## Be-doped rutile TiO2 with 1 Be replacing Ti and 1 O vacancy per 16 formula units, lowest-energy configuration found, relaxed to zero stress, space group P1, ideal rutile axes with a ≤ b, single domain at 0 K and constant strain
PBEsol results
remark: the same calculation in r2SCAN+rVV10 missed its lab check; the rutile cell is partly reconstructed; the rutile cell can't hold a distortion that may lower it; the cell is polar, so this may be a frozen ferroelectric's response; undoped rutile TiO2 comes out much too soft
effective dielectric constant along the c axis over a ±1 MV/cm field range: 203
polarization change ΔP from 0 to 1 MV/cm along the stiffer of the ±c directions: 13.39 μC cm⁻²
energy storage density at 1 MV/cm in the stiffer direction along the c axis: 5.82 J/cm³
field-induced polarization at 1 MV/cm along c (softer field polarity): 22.34 μC cm⁻²
energy storage density at 1 MV/cm in the softer direction along the c axis: 8.76 J/cm³

## amorphous oxide with a metal composition of In:Ga:Zn = 4:1:1, O atom (bonded to 2 In and 2 Zn at 2.04 to 2.26 Å), sample 3, generated by quenching, no defect introduced
r²SCAN with semicore states results
remark: such values missed their lab check; a learned potential made the glass
NQCC C_Q for ¹⁷O: -2.29 MHz

## gas-phase dissociative electron attachment e⁻ + TiF4(SMe2) → TiF3(SMe2)⁻ (as loosely held pieces) + F
ωB97M-V//ωB97X-D3(BJ) results
remark: not checked against measurements; spin-contaminated
minimum energy thermochemically required for the reaction at 0 K: 4.73 eV

## gas-phase reaction SiF3N(CH3)2 → CH3NCH2 + SiHF3
optB88-vdW//PBE0-D3(BJ) results
remark: the same calculation in ωB97M-V missed its lab check on main-group barriers
enthalpy of activation at 298 K for a single step: 295.4 kJ/mol

## amorphous In-Ga-Zn oxide (In:Ga:Zn = 1:1:4), Zn atom (bonded to 5 O; 3.96 Å from the defect) at an O vacancy holding one H (charge -1; as H on metal; the missing O was bonded to 1 In and 3 Zn; nearest metals Zn at 1.6 Å, Zn at 1.8 Å, In at 2.0 Å, Zn at 2.1 Å and Zn at 3.5 Å)
LAK on r²SCAN geometries results
remark: such values missed their lab check; a learned potential made the glass; it may ionize in a larger cell; metals trap two of the electrons, and in HSE06 such forms are almost never as stable as charge +1
⁶⁷Zn NQCC (C_Q): 28.6 MHz

## MoCl5/NiAl(110) adsorption system with a bare substrate, adsorbed without dissociation, 1.08/nm²
r²SCAN+rVV10 results
remark: this method missed its lab check
energy of adsorption, negative when adsorption is favorable: -3.66 eV

## Si3Ge (P-4m2) with Sb on 6.25% of the Ge sites (7.5×10²⁰ cm⁻³), ordered alloy, periodic array of neutral dopants, at the undoped r2SCAN lattice, no spin-orbit coupling
HSE06 on r²SCAN geometries results
remark: not checked against measurements
carrier group velocity at the Fermi surface divided by that of the pristine host band, corrected for the array's zone folding: 1.01
Fermi-surface spectral weight of the unfolded band: 98 %
Sb-derived fraction of the band at the Fermi level EF: 4.4 %
projected weight of the undoped band on the atom to be replaced, at the Fermi surface: 1.7 %

## CsRu2As2 (I4/mmm), crystal structure from r2SCAN
LAK + Boltzmann transport with a constant relaxation time results
remark: the same calculation in r2SCAN missed its lab check on Hall coefficients for a constant mean free path; so anisotropic that a polycrystal's value can lie far from the mean
ordinary RH at 295 K (H ∥ a, low-field limit, negative if electron-like): 2.52 ×10⁻¹⁰ m³/C
low-field ordinary Hall coeff. (295 K, B ∥ c, n-type negative): 4.31 ×10⁻¹⁰ m³/C
295 K ordinary Hall coeff. (low field, avg. over directions, − for electrons, + for holes): 3.12 ×10⁻¹⁰ m³/C

## a-Al2O3 with a surface OH coverage of 7.2 per nm², W(CO)6 adsorbed on a full inhibitor layer of (dimethylamino)trimethylsilane (bound by SiMe3(NMe2) + H* → SiC3H9* + C2H7N; 2.7 per nm²), less one molecule per cell,, 1.11 nm² supercell
transition-state theory on optB88-vdW//r²SCAN+rVV10 results
remark: not checked against measurements; one patch of a glass that a learned potential made; the slab has a lower form; with estimated vibrations
Arrhenius E_des for intact molecular desorption at 250 °C: 0.75 eV
base-10 logarithm of the rate constant for desorption of the intact molecule in s⁻¹ at 150 °C: 7.6
base-10 logarithm of the rate constant for desorption of the intact molecule in s⁻¹ at 250 °C: 9.3
base-10 logarithm of the rate constant for desorption of the intact molecule in s⁻¹ at 350 °C: 10.5

## 4H-SiC, Ti_Si-S_C pair, 4H polytype, charge 0, C3v symmetry, atom: the defect's S, with 3 Si and 1 Ti as neighbours
HSE06 at r²SCAN's lattice results
Einstein wavenumber ν̃_E in the stiffest direction with the remaining atoms held fixed: 414 cm⁻¹

## gas-phase conversion of Co(CH2CHCH2)(CO)3 to CoCl(CO)3 via protonolysis by HCl with release of CH3CHCH2
ωB97X-D3(BJ) results
new Co–Cl bond length in the first product: 2.15 angstrom
Mayer bond index for the Co-Cl bond formed in the first product: 0.94
Hirshfeld charge of Co in the first product: 0.06 e
new H–C bond length in the second product: 1.10 angstrom
second-product Mayer bond order for the newly created H–C bond: 0.96

## CH2C(O)CHNCH2O adsorbed on Cu(111)
RPBE//rev-vdW-DF2 results
remark: the same calculation in rev-vdW-DF2 missed its lab check
formation energy relative to CH4(g), H2O(g), NH3(g) and H2(g): 8.22 eV

## Si, W_Si defect
r2SCAN results
remark: the spin is unsure
no. of unpaired e⁻ (charge 0): 2
no. of unpaired e⁻ (charge -1): 1
local magnetic moment on the W atom in charge state 0, within its PAW sphere: 1.54 μ_B
local magnetic moment on the W atom in charge state -1, within its PAW sphere: 0.77 μ_B

## SiH3(NEt2) adsorbed on β-Si3N4(0001) with 6.0 NH2 and 6.0 NH per nm², coverage 0.67 per nm², intact
r²SCAN+rVV10 results
remark: not checked against measurements
energy of adsorption, negative when adsorption is favorable: -0.53 eV

## one K atom on free-standing graphene with a single C vacancy whose 3 rim atoms are replaced by N
RPBE on r²SCAN+rVV10 geometries results
remark: not checked against measurements; assumes that the spin changes freely
Eb for penetration through the sheet, from the landing site: 7.89 eV

## Cl loss from SiCl(OSiH3)⁺ to give Si(OSiH3)⁺ in the gas phase
ωB97M-V//ωB97X-D3(BJ) results
remark: not checked against measurements
0 K dissociation energy: 1.69 eV

## the gas-phase dissociative electron attachment e⁻ + n-C3F7 → C2F5 + CF2⁻, parent molecule: heptafluoropropyl radical
PBE0-D3(BJ)//ωB97X-D3(BJ) results
remark: not checked against measurements
minimum energy thermochemically required for the reaction at 0 K: 2.10 eV

## gas-phase reaction Mo((CH3)3CN)2Cl2 → Mo((CH3)3CN)(NH)Cl2 + CH3C(CH2)CH3
ωB97M(2)//PBE0-D3(BJ) results
remark: the same calculation in ωB97M-V missed its lab check on main-group barriers
enthalpy of activation at 298 K for a single step: 232.3 kJ/mol

## gas-phase ion-pair formation e⁻ + AlMe(NH2) → AlMe⁺ + NH2⁻ + e⁻
ωB97M-V//ωB97X-D3(BJ) results
remark: not checked against measurements
minimum energy thermochemically required for the reaction at 0 K: 9.91 eV

## the gas-phase reaction NCCHO → HCN + CO
transition-state theory on PBE0-D3(BJ) with Lindemann falloff results
remark: the same calculation in ωB97M-V missed its lab check on main-group rates
log10 of the first-order rate constant in s⁻¹ at 300 °C under 100 Pa of N2: -12.0

## diffusion of the Si vacancy along the coincidence interface of tetragonal WSi2(110) with Si-terminated 3C-SiC(111), domain-matched at 4:9 surface unit cells, 0.2° twist, SiC carrying strains of -1.7% and -2.5%
RPBE results
remark: the same calculation in r2SCAN missed its lab check; an idealized interface
migration barrier along [-111]: 0.61 eV
migration barrier in the plane, perpendicular to [-111]: 0.61 eV
lowest-direction migration energy relative to bulk: -0.01 eV
migration barrier in the easiest direction minus the bulk's, plus the segregation energy: -0.11 eV

## gaseous PMe2, name: dimethylphosphorus
binary-encounter-Bethe (BEB) theory on Hartree-Fock orbitals with an ωB97M-V threshold results
remark: not checked against measurements
Maxwellian electron-impact ionization rate coefficient at Te = 2 eV: 4.8e-16 m³/s
Maxwellian electron-impact ionization rate coefficient at Te = 3 eV: 3e-15 m³/s
Maxwellian electron-impact ionization rate coefficient at Te = 5 eV: 1.6e-14 m³/s
Maxwellian electron-impact ionization rate coefficient at Te = 10 eV: 7.5e-14 m³/s

## rutile TiO2 with 1 Be for Ti and 1 W for Ti in 8 formula units, lowest arrangement found, stress-free, space group P1
HSE06 on r²SCAN+rVV10 geometries results
remark: not checked against measurements; the rutile cell is partly reconstructed
calculated band gap: 3.8 eV

## a regular Al-O bond near the interface of Al2O3 on cation-terminated In0.5Ga0.5As(001), 1.3 Å into the amorphous Al2O3 from interface 1, the upper cation-terminated (001) face of In0.5Ga0.5As against Al2O3, total charge 0, reaction: among the atoms of Al-O + H2, a step that breaks Ga-O, O-Al, O-Al and H-H and forms Ga-H, In-O and O-H
HISS results
remark: one path at one site in one model; not checked against measurements
relative energy of the final state (zero: separated neutral site and H2 gas molecule): 1.29 eV

## low-density a-InGaZnO4 model with ρ = 5.53 g·cm⁻³, O atom (bonded to 4 In; 3.24 Å from the defect) at an O vacancy holding one H (charge +1; as H on metal; the missing O was bonded to 2 In and 1 Zn; nearest metals In at 1.9 Å, In at 2.0 Å, In at 3.2 Å, Zn at 3.4 Å and In at 3.4 Å)
LAK on r²SCAN geometries results
remark: such values missed their lab check; a learned potential made the glass; includes a lasting rearrangement of the glass
NQCC C_Q for ¹⁷O: 2.03 MHz

## wurtzite GaN with Mg on 12.5% of the cation sites and Ti on 12.5% of the cation sites, stress-free, one quasi-random Ga36Mg6Ti6N48 cell, single domain
r2SCAN results
remark: the same calculation in r2SCAN+rVV10 missed its lab check
d33: 4.7 pm/V
d31: -2.0 pm/V
d15: -2.5 pm/V
effective piezoelectric coefficient d33,f of a clamped film along c: 3.35 pm/V

## gaseous TaCl5(NCMe), name: (acetonitrile)pentachlorotantalum
binary-encounter-Bethe (BEB) theory on Hartree-Fock orbitals with an ωB97M-V threshold results
remark: not checked against measurements; its ionization threshold is unsure; Hartree-Fock's electronic state may differ from DFT's
Maxwellian electron-impact ionization rate coefficient at Te = 2 eV: 3.8e-16 m³/s
Maxwellian electron-impact ionization rate coefficient at Te = 3 eV: 3.9e-15 m³/s
Maxwellian electron-impact ionization rate coefficient at Te = 5 eV: 2.9e-14 m³/s
Maxwellian electron-impact ionization rate coefficient at Te = 10 eV: 1.6e-13 m³/s

## CoSi2 (Fm-3m), free-standing 1.84 nm thick (111) film, 18-atomic-layer slab, Si-terminated on both sides, unrelaxed spacing of 0.77 Å to the subsurface Co layer, ordered N adlayer of 8.2 atoms/nm² on the top surface
r2SCAN results
remark: the adsorbed layer is unstable against desorbing as molecules
separation of atomic planes 1 and 2 from the top after relaxation: 0.979 angstrom
separation of atomic planes 2 and 3 from the top after relaxation: 0.674 angstrom
separation of atomic planes 3 and 4 from the top after relaxation: 1.577 angstrom

## amorphous oxide with a metal composition of In:Ga:Zn = 3:1:2, O atom (bonded to 2 In and 2 Zn; 2.46 Å from the defect) (the higher in coupling of 2 such) at interstitial H (charge -1; as H on metal; nearest metals In at 1.8 Å, Zn at 1.8 Å, In at 2.8 Å, Zn at 2.8 Å and Zn at 3.0 Å)
HSE06 on r²SCAN geometries results
remark: such values missed their lab check; a learned potential made the glass; usually not the lowest form at this charge; includes a lasting rearrangement of the glass
NQCC C_Q for ¹⁷O: 3.58 MHz

## reaction Ru(Me-amd)(CO)* → Ru(Me-amd)* + CO* on Ru(10-11), Me-amd: N,N'-dimethylacetamidinate
harmonic transition-state theory on optB88-vdW//rev-vdW-DF2 results
remark: the same calculation in rev-vdW-DF2 missed its lab check on barriers
log10 of the site-normalized backward rate constant in s⁻¹ at unit coverages, 300 °C: 8.7

## RhCl(CO)2/RhAl(110) with mixed Al/Rh termination
r²SCAN+rVV10//rev-vdW-DF2 results
remark: the same calculation in rev-vdW-DF2 missed its lab check on binding energies; some starts fell apart, so it may be short-lived
adsorption free energy in the harmonic approximation at 200 °C and 10 Pa: -2.28 eV
adsorption free energy in the harmonic approximation at 300 °C and 10 Pa: -1.99 eV
adsorption free energy in the harmonic approximation at 400 °C and 10 Pa: -1.71 eV

## IrAl (Pm-3m), randomly placed Cl atoms on Ir sites, Ir-site fraction 6%, overall site fraction 2.8/100
PBEsol results
remark: many defects may have changed form on relaxing
DOS at EF: 0.17 states/(eV atom)